Computed values

Crystal & Case & Method & Remark & Result \\
\hline
amorphous SiO2 surface with 1.4 free OH/nm² & etch step (*O)2Si(OH)2 + H2O(g) + H2O(g) → (*O)Si(OH)3 + *OH + H2O(g) (H2O breaking the Si-O back bond, with a second H2O as the proton's relay; once the site has reacted with 1 H2O), initial coordination shell of the reacting Si: 4 O at 1.61, 1.62, 1.63 and 1.63 Å, scissile bond 1.63 Å, supercell area 1.45 nm² & HSE06-D3(BJ)//r²SCAN+rVV10 & not checked against measurements; one patch of a glass that a learned potential made; one site of one small amorphous model; the surface is metastable, as it has a lower form & co-adsorption energy of both molecules before reaction (negative if bound) -1.29 eV; reaction energy (from the separated reactants to the separated products) -0.16 eV; reaction energy (from the separated reactants to the separated products, at the best site found) -0.42 eV; reaction energy (from the separated reactants to the adsorbed products, before desorption) -0.61 eV \\
Si0.5Ge0.5(100)(2×1) with two H per dimer (one on each atom) & etch step (*Ge)(*Si)Ge(OH)2 + H2O(g) + H2O(g) → (*Si)Ge(OH)3 + *GeH + H2O(g) (H2O breaking the Ge-Ge back bond, with a second H2O as the proton's relay; once the site has reacted with 1 H2O), at the Ge that loses its 2.44 Å bond, starting from O at 1.79 and 1.80 Å, Si at 2.40 Å and Ge at 2.44 Å, 1.22 nm² surface cell & r²SCAN+rVV10 & not checked against measurements; one random arrangement of the alloy & co-adsorption energy of both molecules before reaction (negative if bound) -1.10 eV; reaction energy (from the separated reactants to the separated products) 0.23 eV; reaction energy (from the separated reactants to the adsorbed products, before desorption) -0.27 eV; desorption energy of the gaseous product 0.50 eV \\